compound; theory; remark; formation energy [eV]
isolated Nb center in polar HfO2:Nb for Δμ(O) = −3.5 eV; VASP (PBEsol, Makov-Payne); Fermi level 2 eV below the conduction edge; -0.278